Simulation summary

amorphous SiO₂ with a surface Si-CH₃ density of 4.1 nm⁻², surface O atom (bonded to Si, and to Si of the adsorbate; 2.3 Å below the adsorbate-free surface's top heavy atom) beside reacted SiCl4 (split into Cl3Si (on O) and Cl (on Si)), coverage = 0.69/nm2 / r2SCAN ΔSCF on r2SCAN+rVV10 geometries (remark: its lab check passed, but had no case like this; one small patch, and a learned potential made the glass; other products may be lower) / O 1s core-electron binding energy (CEBE) from the adsorbate-free substrate's vacuum level on a scale anchored to one measured line: 537.62 eV / binding energy offset of the oxygen 1s photoemission peak from the substrate's own peak: 0.29 eV / O 1s initial-state shift vs. the substrate line: 0.34 eV / final-state (screening) contribution to the O 1s binding energy shift from the substrate line: -0.05 eV